Simulation summary

1. cobalt metal (P63/mmc, hexagonal), close-packed step edges (alternating A/B) on the (0001) face, unreconstructed, one layer high: r²SCAN+rVV10 on rescaled PBEsol geometries (remark: not checked against measurements; fitted to a few narrow terraces) step-step repulsion coefficient A (in an energy per length of A/w² for terraces of width w) -190 meV Å